Simulation summary

ordered Zr2Ga0.5Al0.5 [P4/mcc, no. 124]; DFT-r2SCAN; n(Al 3p) per atom summed over filled states: 2.4; Al 3p-band center vs. EF (occupied states): -1.89 eV
C8H18Cl2N2O2Zn [P-1, no. 2]; r2SCAN+rVV10; energy spacing of the two uppermost valence bands: 0.09 eV